Calculated properties

When tetragonal InAlZnY3 [I4/mmm, tetragonal] is calculated with SG4, the E_f is -0.45 eV atom⁻¹.

When Hf2AlN MAX phase [P63/mmc] is calculated with r2SCAN-L, the E_f is -1.15 eV atom⁻¹.

We ran DFT-PBEsol on TaAsO [P21/c] and found that its E_f is -1.29 eV atom⁻¹.

When Sc3AlN [Cmmm] is calculated with MACE-MPA-0 (machine-learned potential), the E_f is -1.02 eV atom⁻¹.

When tetragonal InAu3Ba [I4mm, tetragonal] is calculated with PET-MAD-S 1.6 (machine-learned potential), the E_f is -0.59 eV atom⁻¹.

When hexagonal Sn2Cu2Co [P-6m2, hexagonal] is calculated with r2SCAN+rVV10, the E_f is 0.00 eV atom⁻¹.

We ran hybrid DFT (HSE06) on trigonal In2Te [P-3m1, trigonal] (remark: doubtful: it includes the strain energy of another functional's geometry) and found that its E_f is -0.24 eV atom⁻¹. When In2Te (phase not stated) is measured, the formation enthalpy is -0.275 eV/atom (298 K).

When Nb4Mn [I4/m] is calculated with RPA@r2SCAN, the E_f is -0.01 eV atom⁻¹.